DFT results

1. tetragonal SrTaIr2Al [I-4m2, no. 119]: DFT (PBEsol) elastic constant C33 199.3 GPa, elastic constant C44 39.14 GPa, free-carrier plasma energy averaged over all directions 3.325 eV, intraband plasma frequency ωp (E ∥ ab) 3.390 eV, ωp ∥ c 3.190 eV, ρ0λ averaged over transport directions 16.39 10⁻¹⁶ Ω m²
2. SrCaNI [R3m]: DFT (PBEsol) elastic constant C33 91.78 GPa, elastic constant C44 27.16 GPa, Voigt-Reuss-Hill Poisson ratio ν_VRH 0.248, longitudinal sound speed in the polycrystalline material 4.451 km s⁻¹, vt (polycrystal) 2.575 km s⁻¹, elastic-constant Debye temperature TD 294.8 K
3. tetragonal IrPt4 [I4/m, no. 87]: DFT (PBEsol) elastic constant C33 416.7 GPa, elastic constant C44 117.8 GPa, Voigt-Reuss-Hill Poisson ratio ν_VRH 0.351, longitudinal sound speed in the polycrystalline material 4.506 km s⁻¹, vt (polycrystal) 2.157 km s⁻¹, elastic-constant Debye temperature TD 293.9 K
4. tetragonal ZnRh2Pt [I4/mmm, no. 139]: DFT (PBEsol) elastic constant C33 330.9 GPa, elastic constant C44 140.4 GPa, free-carrier plasma energy averaged over all directions 3.088 eV, intraband plasma frequency ωp (E ∥ ab) 3.126 eV, ωp ∥ c 3.010 eV, ρ0λ averaged over transport directions 14.60 10⁻¹⁶ Ω m²
5. trigonal CsSrInI6 [P312, no. 149]: optB88-vdW (remark: doubtful: it relaxed to a cell whose proportions differ from the given one's by over 8%) elastic constant C33 9.00 GPa, elastic constant C44 5.07 GPa, Voigt-Reuss-Hill Poisson ratio ν_VRH 0.383, longitudinal sound speed in the polycrystalline material 1.879 km s⁻¹, vt (polycrystal) 0.817 km s⁻¹, elastic-constant Debye temperature TD 74.22 K
6. trigonal Nb2SnS3Se3 [P3m1, no. 156]: rVV10 elastic constant C33 46.80 GPa, elastic constant C44 13.30 GPa, Voigt-Reuss-Hill Poisson ratio ν_VRH 0.249
7. tetragonal Ti4Zn [I4/mmm, no. 139]: HSE06 hybrid DFT (remark: doubtful: it relaxed to a cell whose proportions differ from the given one's by over 8%) elastic constant C33 147.2 GPa, elastic constant C44 126.6 GPa, Voigt-Reuss-Hill Poisson ratio ν_VRH 0.263, longitudinal sound speed in the polycrystalline material 6.463 km s⁻¹, vt (polycrystal) 3.667 km s⁻¹, elastic-constant Debye temperature TD 475.2 K
8. tetragonal KLi2SbS4 [I-42m, no. 121]: DFT (PBEsol) elastic constant C33 28.43 GPa, elastic constant C44 14.76 GPa, highest Γ-point phonon frequency of the simulation cell 372.8 cm-1, Voigt-Reuss-Hill Poisson ratio ν_VRH 0.275, longitudinal sound speed in the polycrystalline material 4.128 km s⁻¹, vt (polycrystal) 2.301 km s⁻¹
9. hexagonal W3Ta2C5 [P-6m2, no. 187]: DFT (PBEsol) elastic constant C33 902.1 GPa, elastic constant C44 216.8 GPa, Voigt-Reuss-Hill Poisson ratio ν_VRH 0.239, longitudinal sound speed in the polycrystalline material 6.660 km s⁻¹, vt (polycrystal) 3.901 km s⁻¹, elastic-constant Debye temperature TD 585.1 K
10. trigonal Ti6Sc2O [P-3m1, no. 164]: DFT (PBEsol) elastic constant C33 203.3 GPa, elastic constant C44 56.80 GPa, Voigt-Reuss-Hill Poisson ratio ν_VRH 0.285, longitudinal sound speed in the polycrystalline material 6.394 km s⁻¹, vt (polycrystal) 3.508 km s⁻¹, elastic-constant Debye temperature TD 457.6 K
11. trigonal Cd3HgZn2Te6 [P3m1, no. 156]: DFT (PBEsol) elastic constant C33 76.79 GPa, elastic constant C44 14.36 GPa, Voigt-Reuss-Hill Poisson ratio ν_VRH 0.334, longitudinal sound speed in the polycrystalline material 3.248 km s⁻¹, vt (polycrystal) 1.622 km s⁻¹, elastic-constant Debye temperature TD 170.5 K
12. CdHgZn2Se4 [P-42m]: DFT (PBEsol) elastic constant C33 76.59 GPa, elastic constant C44 28.78 GPa, Voigt-Reuss-Hill Poisson ratio ν_VRH 0.342, longitudinal sound speed in the polycrystalline material 3.693 km s⁻¹, vt (polycrystal) 1.810 km s⁻¹, elastic-constant Debye temperature TD 206.3 K
13. LaRu2SiAs [I4mm]: DFT (PBEsol) elastic constant C33 186.6 GPa, elastic constant C44 85.38 GPa, Voigt-Reuss-Hill Poisson ratio ν_VRH 0.246, longitudinal sound speed in the polycrystalline material 5.529 km s⁻¹, vt (polycrystal) 3.207 km s⁻¹, elastic-constant Debye temperature TD 406.7 K
14. Ti4TaCo3 [P4/mmm]: DFT (PBEsol) elastic constant C33 231.1 GPa, elastic constant C44 68.04 GPa, Voigt-Reuss-Hill Poisson ratio ν_VRH 0.360, longitudinal sound speed in the polycrystalline material 5.598 km s⁻¹, vt (polycrystal) 2.615 km s⁻¹, elastic-constant Debye temperature TD 366.2 K
15. tetragonal Ca4MgAg [P4/mmm, no. 123]: DFT (PBEsol) elastic constant C33 34.51 GPa, elastic constant C44 16.66 GPa, free-carrier plasma energy averaged over all directions 4.302 eV, intraband plasma frequency ωp (E ∥ ab) 4.444 eV, ωp ∥ c 4.003 eV, ρ0λ averaged over transport directions 14.52 10⁻¹⁶ Ω m²
16. hexagonal Zr2As [P-62m, no. 189]: HSE06 hybrid DFT elastic constant C33 222.4 GPa, elastic constant C44 86.89 GPa, Voigt-Reuss-Hill Poisson ratio ν_VRH 0.275, longitudinal sound speed in the polycrystalline material 5.746 km s⁻¹, vt (polycrystal) 3.201 km s⁻¹, elastic-constant Debye temperature TD 393.4 K
17. hexagonal Ti3Co2Ag3 [P-62m, no. 189]: DFT (PBEsol) elastic constant C33 259.3 GPa, elastic constant C44 46.69 GPa, Voigt-Reuss-Hill Poisson ratio ν_VRH 0.320, longitudinal sound speed in the polycrystalline material 5.386 km s⁻¹, vt (polycrystal) 2.774 km s⁻¹, elastic-constant Debye temperature TD 378.0 K
18. trigonal Ca2Au2AsBi [P3m1, no. 156]: DFT (PBEsol) elastic constant C33 67.29 GPa, elastic constant C44 34.56 GPa, Voigt-Reuss-Hill Poisson ratio ν_VRH 0.314, longitudinal sound speed in the polycrystalline material 3.320 km s⁻¹, vt (polycrystal) 1.729 km s⁻¹, elastic-constant Debye temperature TD 201.9 K
19. rhombohedral SnGe2C [R3m, no. 160]: DFT (PBEsol) elastic constant C33 203.6 GPa, elastic constant C44 47.18 GPa, Voigt-Reuss-Hill Poisson ratio ν_VRH 0.238, empirically predicted hardness HV 8.494 GPa, longitudinal sound speed in the polycrystalline material 5.245 km s⁻¹, vt (polycrystal) 3.074 km s⁻¹
20. tetragonal EuZn2GaSi [I4mm, no. 107]: DFT (PBEsol) elastic constant C33 147.3 GPa, elastic constant C44 64.69 GPa, maximum site-projected spin moment 6.727 μB, Voigt-Reuss-Hill Poisson ratio ν_VRH 0.214, longitudinal sound speed in the polycrystalline material 4.616 km s⁻¹, vt (polycrystal) 2.785 km s⁻¹
21. tetragonal BaZnAl3 [I4mm, no. 107]: DFT (PBEsol) elastic constant C33 90.56 GPa, elastic constant C44 55.54 GPa, Voigt-Reuss-Hill Poisson ratio ν_VRH 0.209, longitudinal sound speed in the polycrystalline material 5.118 km s⁻¹, vt (polycrystal) 3.103 km s⁻¹, elastic-constant Debye temperature TD 364.4 K
22. rhombohedral Ba2BiI [R-3m, no. 166]: r2SCAN meta-GGA elastic constant C33 26.55 GPa, elastic constant C44 14.03 GPa, Voigt-Reuss-Hill Poisson ratio ν_VRH 0.256, longitudinal sound speed in the polycrystalline material 2.620 km s⁻¹, vt (polycrystal) 1.500 km s⁻¹, elastic-constant Debye temperature TD 137.2 K
23. tetragonal RuRh2Al3 [P4/mmm, no. 123]: HSE06 hybrid DFT elastic constant C33 411.1 GPa, elastic constant C44 119.6 GPa, Voigt-Reuss-Hill Poisson ratio ν_VRH 0.256, longitudinal sound speed in the polycrystalline material 6.903 km s⁻¹, vt (polycrystal) 3.956 km s⁻¹, elastic-constant Debye temperature TD 555.2 K
24. trigonal Ta2Mo2CN [P-3m1, no. 164]: HSE06 hybrid DFT elastic constant C33 482.7 GPa, elastic constant C44 120.7 GPa, Voigt-Reuss-Hill Poisson ratio ν_VRH 0.308, longitudinal sound speed in the polycrystalline material 6.053 km s⁻¹, vt (polycrystal) 3.189 km s⁻¹, elastic-constant Debye temperature TD 452.5 K